| compound | symmetry | theory | remark | Au3AgZn2–Au3LiZn2 mixing energy (P4/mmm endmembers as reference) [meV per atom] |
|---|---|---|---|---|
| tetragonal Zn4AgLiAu6 | I4/mmm | HSE | doubtful: it includes the strain energy of another functional's geometry | 0.326 |